DFT results

amorphous In-Zn oxide (In:Zn = 1:1), In atom (bonded to 5 O; 3.84 Å from the defect) at an O vacancy (charge +2; the missing O was bonded to 3 In and 1 Zn; nearest metals In at 2.1 Å, Zn at 2.5 Å, In at 2.6 Å, In at 2.6 Å and In at 3.5 Å) by r2SCAN (remark: not checked against measurements; a learned potential made the glass; includes a lasting rearrangement of the glass; without the cell's charged background, about 0.2 eV higher per unit of positive charge; with the core hole its sign may differ) -> initial-state contribution to the In 1s binding energy shift from the average over In atoms in the defect-free film -0.06 eV, defect-induced initial-state shift in the In 1s binding energy of the same atom -0.18 eV
InP [F-43m, no. 216], intrinsic SF on (111) by LDA on r2SCAN geometries -> planar fault energy 23.1 mJ/m²
CsTe2O6 [Fd-3m], r2SCAN structure by HSE06 + Boltzmann transport with a constant mean free path (remark: not checked against measurements; its Fermi surface is small, so slight doping could change this greatly) -> [ρ(B) − ρ(0)]/ρ(0) (orbital, B ⊥ J, mean of three axes, Bλ = 100 T nm) 9.7 %, [ρ(B) − ρ(0)]/ρ(0) (orbital, B ⊥ J, mean of three axes, Bλ = 1000 T nm) 320 %, three-axis-averaged longitudinal orbital magnetoresistance at Bλ = 100 T·nm 1.1 %, three-axis-averaged longitudinal orbital magnetoresistance at Bλ = 1000 T·nm 9.9 %
Cl⁻ production by DEA to gas-phase HfCl<sub>3</sub>(NC<sub>4</sub>H<sub>8</sub>) with HfCl<sub>2</sub>(NC<sub>4</sub>H<sub>8</sub>) as the neutral fragment, ligand: pyrrolidino by r2SCAN-D4//ωB97X-D3(BJ) (remark: not checked against measurements) -> thermochemical onset at 0 K 1.73 eV
pre-reactive complex for gas-phase ligand exchange between Ni(CH<sub>2</sub>CHCH<sub>2</sub>)<sub>2</sub> and Zn(C<sub>2</sub>H<sub>5</sub>)<sub>2</sub> to form Ni(CH<sub>2</sub>CHCH<sub>2</sub>)(C<sub>2</sub>H<sub>5</sub>) and Zn(CH<sub>2</sub>CHCH<sub>2</sub>)(C<sub>2</sub>H<sub>5</sub>), singlet state by ωB97X-D3(BJ) -> ΔS with respect to the free reactants at 298 K and 1 bar -173.2 J/(mol K), Hirshfeld fragment charge (first reactant) 0.15 e
amorphous Al<sub>2</sub>O<sub>3</sub> with 7.2 F atoms/nm², surface Al atom (bonded to F and 4 O, and to F of the adsorbate; 1.6 Å below the adsorbate-free surface's top heavy atom) beside intact adsorbed ClF3, areal coverage of 0.90 per square nanometer by HSE06 ΔSCF on r2SCAN+rVV10 geometries (remark: its lab check passed, but had no case like this; one small patch, and a learned potential made the glass; the surface is metastable, as it has a lower form; partly dissociated, with a bond stretched by over 18%; its calibration, in a metal, may not carry over; a bond of the surface opens) -> Al 2p3/2 core ionization energy (relative to the vacuum level of the surface with no adsorbate, calibrated using one experimental peak) 81.79 eV
sinoite (Si<sub>2</sub>N<sub>2</sub>O), fluorine–phosphorus defect pair (FO–PSi), charge 0, atom: P with 3 N at 1.73 to 1.76 Å, part of the defect by r2SCAN ΔSCF (remark: such values missed their lab check, which had only other elements) -> P 2p BE shift referenced to the phosphorus-on-silicon defect with charge +1 -3.59 eV, initial-state contribution to the P 2p core-level shift relative to substitutional P on the Si site in charge state +1 -3.46 eV, P 2p XPS shift due to final-state effects (referenced to phosphorus substituting for silicon in the +1 charge state) -0.13 eV
hydroxylated rutile SnO2(110), with 4.7 terminal OH and 4.7 bridging OH per nm², after replacing 7.0 OH per nm² by Cl, 1.29 nm² slab cell by r2SCAN+rVV10 (remark: sensitive to the slab's thickness) -> ⟨q<sub>Bader</sub>⟩, added Cl, CN_Sn = 1 -0.58 e, d_Cl-Sn (avg.), added Cl bound to 1 Sn 2.359 angstrom
O vacancy in the vicinity of the a-InGaZnO<sub>4</sub>/a-SiO<sub>2</sub> interface (model no. 2), 1.8 Å into the amorphous SiO2 from interface 1, total charge 0, reaction: Si-Si + H2O → Si-OH + H-Si by HSE06 (remark: one path at one site in one model; the bonds that change differ from those named; may include a change elsewhere in the stack; not checked against measurements) -> initial-state energy on the reaction path, measured from the bare neutral site and isolated H<sub>2</sub>O -0.28 eV, final-state energy relative to the isolated neutral site and gas-phase H<sub>2</sub>O -2.46 eV
MoOCl(a) → MoO(a) + Cl(a) on the Si-terminated (110) face of Mo<sub>3</sub>Si by r2SCAN+rVV10//rev-vdW-DF2 (remark: this method puts whole depositions too far uphill) -> ΔE<sub>rxn</sub> (species adsorbed separately) 0.75 eV
Ge (Fd-3m) with N on 1.56% of the Ge sites (6.8×10²⁰ cm⁻³), periodic array of neutral dopants, at the undoped r2SCAN lattice, no spin-orbit coupling, conduction band edge taken at L by TASK on r2SCAN geometries (remark: not checked against measurements; the conduction band edge is ill-defined) -> energy of the lowest split conduction-band-edge level in the doped crystal relative to the undoped edge -1.281 eV, lowest-sublevel spectral weight of the split conduction band minimum (CBM) 8 %, doping-induced energy shift of the second level from the bottom of the split CB edge manifold -0.071 eV, fraction of conduction-band-edge spectral weight in the second lowest of the split levels 68 %, shift ΔE of the third-lowest CBM-derived level upon doping 0.000 eV, spectral weight of the third-lowest level into which the conduction band edge splits 11 %
the reaction SiHOH* → OH* + SiH* on Ru/Si-terminated CsCl-type RuSi(110) by r2SCAN+rVV10//rev-vdW-DF2 (remark: the same calculation in rev-vdW-DF2 missed its lab check) -> barrier height from the adsorbed reactant to the transition state 1.37 eV
MoO<sub>2</sub>Br<sub>2</sub> + CH<sub>4</sub> → Mo(CH<sub>3</sub>O)(OH)Br<sub>2</sub> (addition, gas phase) by PBE0-D3(BJ)//ωB97X-D3(BJ) (remark: not checked against measurements) -> heat of reaction ΔH at 298 K 95.5 kJ mol⁻¹
Heusler InAg<sub>2</sub>Li, cell and coordinates from the r²SCAN meta-GGA by r2SCAN + spin-orbit coupling -> average carrier speed at the Fermi level 13.4 ×10⁵ m/s
AlRh [Pm-3m, no. 221], free-standing (111) slab, 1.12 nm thick,, 13 atomic layers, symmetric Al termination by PBEsol on rescaled r2SCAN geometries (remark: this method missed its lab check on elements' work functions) -> work function 4.58 eV
substitution step from [Hf(OH)<sub>4</sub>(H<sub>2</sub>O)<sub>2</sub>] + C<sub>3</sub>H<sub>4</sub>O<sub>4</sub> to [Hf(C<sub>3</sub>H<sub>2</sub>O<sub>4</sub>)(OH)<sub>2</sub>(H<sub>2</sub>O)<sub>3</sub>] + H<sub>2</sub>O in water, ligand, in any protonation state: malonate by ωB97M-V/SMD//B3LYP-D4 with no outer waters (remark: not checked against measurements, and ωB97M-V/SMD's mean absolute error on binding constants is 8.1 log units) -> log K value for the reaction at 25 °C 9.3, ΔG°_rxn(25 °C) -52.8 kJ mol⁻¹
gaseous TaS, name: tantalum monosulfide by ωB97M-V//ωB97X-D3(BJ) (remark: a ground state's spin is unsure) -> Ta 6s character of the vertically ionized orbital 76 %, Ta 5d character of the vertically ionized orbital 20 %, rms radius of the orbital vacated by ionization without geometry relaxation 1.8 angstrom
AlN(10-10), with one NH2 on each top Al and one H on each top N, band of the Al-N stretch of NH2 bonded to Al (mixed with the motion of the slab's own bonds; 2 modes per cell) at the reacting site before the step N-H* + Hf(NEtMe)4 → N-Hf(NEtMe)3* + HNEtMe, 0.9 nm² cell by r2SCAN+rVV10 (remark: not checked against measurements) -> out-of-plane IR intensity per cell 1.9 km/mol
amorphous InGaZnO_x (In/Ga/Zn molar ratio 4/2/3), O atom (bonded to 4 In at 2.19 to 2.29 Å), sample 1, generated by quenching, no defect introduced by LAK on r2SCAN geometries (remark: such values missed their lab check; a learned potential made the glass) -> ¹⁷O QCC (C_Q) 1.76 MHz
Si dangling bond back-bonded to two Si and one O near the interface of the HfO<sub>2</sub>/SiO<sub>2</sub>/Si(001) stack, 0.5 Å into the Si from interface 4, the lower (001) face of Si against SiO2, total charge +1, reaction: Si-H → bare Si + H in a nearby bond by HSE06 + transition-state theory with a kT/h prefactor (remark: one path at one site in one model; this method missed its lab check) -> zero-point-corrected log10 of the reverse reaction rate in s⁻¹ at 125 °C 2.1, zero-point-corrected log10 of the reverse reaction rate in s⁻¹ at 400 °C 6.8
rupture of the Zr–O linkage of Zr(OH)<sub>3</sub>–OSi(OH)<sub>3</sub> (a molecular model of zirconium silicate) on reaction with H<sub>3</sub>PO<sub>4</sub> in water, explicit solvation by 3 further H2O, 1 mol dm⁻³ etchant, mechanism in which the metal first coordinates the new ligand by PBE0-D3(BJ)/SMD//B3LYP-D4 (remark: this method missed its lab check; in ωB97M-V/SMD it lies below a neighboring minimum, so is no barrier from that side; includes the metal's uptake of water; the metal may hold too few waters; forms with a further bridge, which can be much lower, were left out) -> relative Gibbs energy of TS2 (2 H transfers, 25 °C, separated reactants = 0) -46.0 kJ mol⁻¹
the reaction MoI2* → MoI* + I* on Mo(110) precovered with 10.7 N per nm², 1.12 nm² cell by RPBE//rev-vdW-DF2 (remark: the layer has a lower arrangement that the search missed; the barrier may be too high, as the path starts above the reactants' lowest state; the layer rearranges into a higher form than its reference, and a lower one may exist) -> change in transition-state energy from the clean surface, with both energies relative to the gas 2.23 eV
antipolar orthorhombic (Pbca) HfO2 with Al on 12.5% of the cation sites and compensating vacancies on 3.12% of the O sites, with the dopants filling adjacent cation planes in turn, normal to the polar phase's c axis, stress-free, Hf28Al4O62 cell by r2SCAN+rVV10 -> volume per cation 32.06 Å³
reaction Ru(PhEt)(chd)* → Ru(chd)* + PhEt* on Ru(10-15), PhEt: ethylbenzene, chd: 1,3-cyclohexadiene by RPBE//rev-vdW-DF2 (remark: this method puts whole depositions too far uphill; a bond is so stretched that an adsorbate may be little more than its pieces) -> ΔE<sub>rxn</sub> (species adsorbed separately) -0.66 eV